Computed values

We ran DFT (PBEsol) on Ba2MgBi2 (Cmc21) and found that its elastic Debye temperature is 156.6 K.

We ran r2SCAN meta-GGA on CuSiAsS (R3m) and found that its elastic Debye temperature is 393.8 K.

When Sr2CdCu (R3m) is calculated with DFT (PBEsol), the elastic Debye temperature is 137.8 K.

When La2YAlN (P4/mmm) is calculated with PET-OMAD-S (machine-learned potential), the elastic Debye temperature is 275.3 K.